When perovskite NaMnF3 is calculated with r²SCAN+U, the B0 is 67 GPa.